At the r2SCAN shifted to the HSE06 gap level, Ca3HfP6Th2 [C2/m] shows a n(0) of 3.52, an ion-clamped dielectric constant of 12.4, a RI at 589 nm of 3.70, a static electronic birefringence of 0.312, a birefringence Δn at 589 nm of 0.545 and a threshold energy for direct absorption of 1 per micrometer of 1.12 eV.

At the r2SCAN+U shifted to the HSE06 gap level, CoNa2O10Si4 [P-1] shows a n(0) of 1.57, an ion-clamped dielectric constant of 2.46, a RI at 589 nm of 1.58, a static electronic birefringence of 0.017, a birefringence Δn at 589 nm of 0.018 and an Abbe number (ν_d) of 61.